DFT results

Q: What does PET-OMAD-S+D3(BJ) (machine-learned potential) give for Bi3Cs12Sb [Pm-3m] (remark: doubtful: the cell and its end members may not have kept one structure)?
A: The excess enthalpy over a mechanical mixture of Fm-3m Cs3Sb and Fm-3m Cs3Bi is 0.524 meV per atom.